Calculated properties

Formula & System & Functional & Remark & Result \\
\hline
bond scission of adsorbed Al(CH$_{3}$)$_{2}$F that gives Al(CH$_{3}$)$_{2}$* and F* on molybdenum (321) & - & r2SCAN+rVV10//rev-vdW-DF2 & the same calculation in rev-vdW-DF2 missed its lab check & activation energy from the adsorbed reactant 0.24 eV; transition-state energy relative to the gas-phase reactant -2.59 eV \\
bond scission of adsorbed CH$_{2}$CC(O)CCHCHC that gives CHCC(O)CCHCHC* and H* on iridium (111) & - & optB88-vdW//rev-vdW-DF2 & the same calculation in rev-vdW-DF2 missed its lab check & activation energy from the adsorbed reactant 0.55 eV \\
the reaction CH3COH* → CH3CO* + H* on Rh(111) & - & rev-vdW-DF2 & this method missed its lab check & activation energy from the adsorbed reactant 0.46 eV \\
the reaction SiH3I* → SiH2I* + H* on Cu(111) & - & optB88-vdW//rev-vdW-DF2 & the same calculation in rev-vdW-DF2 missed its lab check & activation energy from the adsorbed reactant 0.03 eV; transition-state energy relative to the gas-phase reactant -0.49 eV \\
bond scission of adsorbed CH$_{3}$C(O)O that gives CH$_{2}$C(O)O* and H* on ruthenium (10$\bar{1}$5) & - & RPBE//rev-vdW-DF2 & - & activation energy from the adsorbed reactant 1.42 eV \\
the reaction Ni(CO)4* → Ni(CO)3* + CO* on Al/Ni-terminated NiAl(110) precovered with 12.8 Al per nm² & 0.94 nm² cell & r2SCAN+rVV10//rev-vdW-DF2 & the same calculation in rev-vdW-DF2 missed its lab check on clean surfaces' barriers; the surface itself rearranges; an adsorbed state may be short-lived; the saddle has no imaginary mode on a rigid slab & activation energy from the adsorbed reactant 0.61 eV \\
OSiO(a) → SiO(a) + O(a) on IrAl(110)-Al/Ir & - & rev-vdW-DF2 & this method missed its lab check & activation energy from the adsorbed reactant 1.26 eV \\
the reaction CH3N(C)CH2CNCH2* → CH3N(C)CH2CNCH* + H* on Co(0001) & - & rev-vdW-DF2 & this method missed its lab check & activation energy from the adsorbed reactant 0.56 eV \\